Task: estimate the ωB97M-V/SMD//B3LYP-D4 with no outer waters result for the [SbF(OH)4]²⁻ anion in water (distorted square-pyramidal geometry, singlet state).
Answer: IAO partial charge of Sb 1.50 e, intrinsic atomic orbital (IAO) partial charge of the F ligand -0.81 e, average OH ligand charge (IAO) -0.67 e and q_IAO(most positive H) 0.372 e